Calculated properties

| crystal | system | method | remark | length of the Ru–H bond [Å] | smallest bond length d(Ru–Ru) [Å] | maximum bond distance r_max(Ru–Ru) [Å] | ruthenium–carbon bond distance to the adsorbate [Å] |
|---|---|---|---|---|---|---|---|
| clean Ru(0001) surface | surface Ru atom (bonded to H and 9 Ru, and to C of the adsorbate; level with the adsorbate-free surface's top heavy atom; one of 2 alike) beside intact adsorbed Pt(MeCp)Me3, θ = 0.99 nm⁻² | r²SCAN+rVV10 | partly dissociated, with a bond stretched by over 18%; at best metastable, as a reacted form is lower | 1.97 | 2.59 | 2.77 | 2.44 |